Calculated properties

| compound | space group | case | expt. | method | theoretical band gap Eg [eV] |
|---|---|---|---|---|---|
| Rb2CdGeSe4 | C2, No. 5 | - | - | evGW0@PBEsol | 2.10 |
| Ir5Ni3 | I-4m2, No. 119 | (001)-plane biaxial strain: -1.6% | - | TM | 0.00 |
| AlAuB4 | P6/mmm, No. 191 | in the MgAuB4 lattice | - | HSE06 | 0.00 |
| Sr2RhZnN | P4/mmm, No. 123 | - | - | HSE06 | 0.00 |
| C7H3F2As | P2_1/m, No. 11 | - | - | LDA | 2.16 |
| MgZn5Se2Te4 | P3m1, No. 156 | under uniaxial strain of +2.25% in the [1-100] direction | - | vdW-DF3-opt2 | 0.54 |
| Ga2AlSb2P | Imm2 | - | - | r2SCAN | 0.92 |
| Ir4Rh2NiAl7 | C2/m, No. 12 | - | - | HSE06 | 0.00 |
| HfSnPtSe6 | R3, No. 146 | under an applied pressure of 3 GPa | - | HSE12 | 1.22 |
| TaMo4S6Se4 | P3m1, No. 156 | - | - | HSE06 | 0.00 |
| 2H-WSe2 | - | sheared by +1.12% between the [1-100] and [11-20] axes | unstrained WSe2 (layer-type, P63/mmc): band gap 1.2 eV | HSE06 | 1.49 |
| PbO2 | I4_1/amd, No. 141 | (100)-plane biaxial strain: +3% | unstrained PbO2 (β, P42/mnm): optical gap 1.7 eV | optPBE-vdW | 0.00 |
| PbRhO3 | P6_3/mmc, No. 194 | - | - | LDA | 0.00 |
| Sc2Se3 | Fddd | -2% biaxial strain in the (001) plane | unstrained Sc2Se3 (Fddd): band gap 2.13 eV | HSEsol | 1.17 |
| beta-GaS | P6_3/mmc, No. 194 | sheared by +2.25% between the [11-20] and [1-100] axes | unstrained GaS (P63/mmc): band gap 2.4 eV (approximate) | LC-ωPBE | 7.03 |
| 4H-Ge | - | [0001] axis strained by +3%, remaining dimensions unchanged | - | GFN1-xTB (tight binding) | 0.00 |